Calculated properties

1. gaseous SiH3Et, name: ethylsilane: B2GP-PLYP-D3(BJ)//ωB97X-D3(BJ) (remark: not checked against measurements) vertical ionization energy 10.84 eV, adiabatic ionization energy 9.69 eV
2. amorphous oxide with a metal composition of In:Ga:Zn = 4:1:1, O atom (bonded to 3 In; 3.93 Å from the defect) at interstitial H (charge +1; as a hydroxyl; nearest metals In at 2.7 Å, In at 2.7 Å, In at 2.8 Å, In at 3.0 Å and In at 3.1 Å): r²SCAN (remark: such values missed their lab check; a learned potential made the glass; the structure isn't a minimum in HSE06; includes a lasting rearrangement of the glass) quadrupole coupling C_Q of ¹⁷O 5.54 MHz, field-gradient asymmetry η 0.29
3. Al in Fm-3m, no. 225, yttrium substitutional (Y_Al): RPBE + defect scattering theory residual resistivity in the dilute limit 4.36 μΩ cm per at.%
4. gas-phase dissociative ionization e⁻ + IrCp(C2H4)(CO) → Ir(C2H4)(CO) + Cp⁺ + 2 e⁻: ωB97M-V//ωB97X-D3(BJ) (remark: not checked against measurements) thermochemical threshold energy at 0 K 12.40 eV
5. ZB GaAs, hafnium atom occupying a gallium lattice site (Hf_Ga), 1×10²⁰ cm⁻³ of defects in the +1 charge state, neglecting phonon-carrier scattering: HSE06 (partly with r2SCAN force constants) + T-matrix and Boltzmann transport (remark: the same calculation in r2SCAN missed its lab check on dopants that give free carriers; the defect's scattering is probably a little low; from a small supercell, whose images affect the defect strongly) reduction of the lattice thermal conductivity at 300 K 50 %, added thermal resistivity at 300 K 22 m K/kW
6. (0001)-oriented alpha-quartz SiO2 substrate with 9.7 geminal surface hydroxyls per nm², ordered monolayer of the aminosilane C8H21NSi (O-H* + R-SiMe2(NMe2) → O-SiMe2R* + HNMe2, R = butyl), surface density 2.44 molecules per nm², 2 in each cell: rev-vdW-DF2 (remark: this kind of calculation missed its lab check; such tilts were far too large) mean tilt of the tails from the surface normal 30 degrees
7. amorphous oxide with a metal composition of In:Ga:Zn = 1:3:6, Ga atom (neighbours O at 1.85, 1.88 and 1.96 Å; H at 1.55 Å; nearest metal Zn at 2.75 Å; 1.55 Å from the defect) at an O vacancy holding two H (charge 0; as two H on metals; the missing O was bonded to 1 Ga and 3 Zn; nearest metals Zn at 2.0 Å, Zn at 2.1 Å, Ga at 2.6 Å, Zn at 2.8 Å and Zn at 3.3 Å): HSE06 ΔSCF on r2SCAN geometries (remark: not checked against measurements; a learned potential made the glass) core-level Ga 2p binding-energy shift (relative to its element's mean in the defect-free film) 0.52 eV
8. CaAl4 in I4/mmm, no. 139, Al–Ca vacancy pair: r²SCAN (remark: not checked against measurements) binding energy (positive if they attract) (Al vacancy and Ca vacancy) -0.01 eV